Simulation summary

CuGaSiO4 (space group I212121), Al substituting for Si, 1 in 4 by rev-vdW-DF2 => total spin magnetic moment of the cell 1 μB, max. atomic spin moment ms 0.227 μB
tetragonal SrRuGa intermetallic (space group P4/nmm, #129), (101) slab, 11.3 Å thick by hybrid DFT (HSE06) => work function φ 3.8 eV
chalcopyrite CdSiAs2 (space group I-42d), Ge substituting for As, 1 in 16 by hybrid DFT (HSE06) => calculated maximum gap around the Fermi energy 0.722 eV, calculated ε(lowest unoccupied) − ε(highest occupied) 0.431 eV, total spin magnetic moment of the cell 1 μB, max. atomic spin moment ms 0.250 μB [observed: undoped CdSiAs2 (chalcopyrite, I-42d): band gap = 1.51 eV]
TlInCl6 (space group C2) by rev-vdW-DF2 => polycrystalline shear modulus in the Voigt-Reuss-Hill approximation 7.64 GPa, polycrystalline Young's modulus (Hill) 19.65 GPa, ω_max(Γ) of the simulation cell 261.1 cm^-1, energy relative to the composition-weighted average of InCl3 and TlCl3 in their C2/m forms 0.838 meV atom⁻¹, Poisson's ratio from the Hill-averaged bulk and shear moduli 0.286
beta1-Cu3Al, Al-site Pd (Pd_Al), Pd doping level: 12.5% by TM (remark: doubtful: the cell isn't fully relaxed) => electronic density of states near the Fermi level (within about 0.4 eV) 0.273 states/eV per atom
K3FeO2 (space group P41212) by DFT (r2SCAN) => max. atomic spin moment ms 2.574 μB
Ga5Al2As4Sb3 (space group P1), neutral As vacancy (site 2 of 4), 42-atom cell, from the pure elements by DFT (LDA) (remark: doubtful: it includes the strain energy of another functional's geometry) => defect formation enthalpy ΔHf 3.2 eV
Zr2Fe8Si3Ge (space group Amm2) by DFT (r2SCAN) (remark: doubtful) => formation energy per atom -0.4 eV atom⁻¹
MnP-type PdSi (space group Pnma), (110) surface, 4.4 Å film by DFT-PBEsol => surface energy 1.6 J m-2
hexagonal BaNiO3 (barium nickel oxide) (space group P63mc, #186), Ni-site Cd (Cd_Ni), 1 out of 6 by hybrid DFT (HSE06) => calculated maximum gap around the Fermi energy 1.693 eV, calculated ε(lowest unoccupied) − ε(highest occupied) 1.412 eV, total spin magnetic moment of the cell 2 μB, max. atomic spin moment ms 0.304 μB
(010)-oriented orthorhombic TlSbO4 surface (space group Cmmm, #65), 10.8 Å thick by SOGGA => E_vac − E_CBM 7.0 eV
Al2AsSb (space group Pmc21), (010) surface, 7.2 Å film by hybrid DFT (HSE06) => surface energy 0.6 J m-2
rhombohedral Nb3W intermetallic (space group R-3m, #166), neutral W vacancy defect (Vac_W), supercell size: 32 atoms, chemical potential limit: Nb-rich by hybrid DFT (HSE06) (remark: doubtful: it includes the strain energy of another functional's geometry) => defect formation enthalpy ΔHf 3.7 eV
tetragonal In4Ga3AlSe8 (indium gallium aluminum selenide) (space group P-42m, #111), neutral antisite Al on the In sublattice (Al_In), 32-site supercell by r²SCAN+SOC => electronic density of states near the Fermi level (within about 0.4 eV) 0.112 states/eV per atom
SnGe5Si2 (space group P3m1), As substituting for Si (site 3 of 4), 6.25% As by DFT-PBEsol => electronic density of states near the Fermi level (within about 0.4 eV) 0.156 states/eV per atom
rhombohedral Pb8Se5Te3 (space group R-3m, #166) by DFT (r2SCAN) => calculated maximum gap around the Fermi energy 0.828 eV, calculated ε(lowest unoccupied) − ε(highest occupied) 0.828 eV
orthorhombic HfCoSi (hafnium cobalt silicide) (space group Pnma, #62), (001) slab, 3.5 Å thick by PBEsol+DMFT => calculated band-gap energy 0.0 eV
orthorhombic Cs2Pt2NiSe4 (cesium platinum nickel selenide) (space group Fmmm, #69), (110) slab, 11.3 Å thick by HSE12s => calculated band-gap energy 0.0 eV
monoclinic Ca2Pd2TeSeO12 (space group C2, #5) by SevenNet-l3i5 (machine-learned potential) => formation energy per atom -1.2 eV atom⁻¹
TiTaNbRu3 (space group P4mm), (110) surface, 4.3 Å film by DFT-PBEsol => work function φ 4.5 eV
orthorhombic AgZn2GaO4 (silver zinc gallium oxide) (space group I222, #23) by DFT (r2SCAN) => volume per atom 13 Å^3/atom
(010)-oriented monoclinic KAsF6 surface (space group C2/m, #12), 7.7 Å thick by DFT (LDA) => calculated minimum direct energy gap 5.717 eV
Ni2Si (space group Pmmn) by PBEsol+DMFT => largest long-lived d-shell local moment in the paramagnetic state 0.038 μB, largest equal-time local magnetic moment of any d shell 0.978 μB
tetragonal TaRh intermetallic (space group P4/nmm, #129), (001) slab, 6.0 Å thick by DFT-PBEsol => surface energy 3.3 J m-2